Simulation summary

* Ba4PdSi3 in Pmm2: r2SCAN meta-GGA plasma energy ħω_p 2.11 eV, root-mean-square Fermi velocity 3.38 ×10⁵ m/s, ρ·λ 43.8 ×10⁻¹⁶ Ω m², ωp,min 0.69 eV, Drude plasma energy (maximum over directions) 3.29 eV, ρ0λ along the best axis 19.4 ×10⁻¹⁶ Ω m²